Simulation summary

We ran r²SCAN on HfO2 (Pbca) and found that its hole mass (harmonic mean over directions) is 1.714 m_e.

We ran r2SCAN+D3(BJ) on C9H7P3 (P-1) ((001) in-plane biaxial strain of -1%) and found that its hole mass (harmonic mean over directions) is 1.985 m_e, its energy relative to the unstrained cell is 0.120 meV/atom and its mean in-plane stress, positive in tension is -0.197 GPa.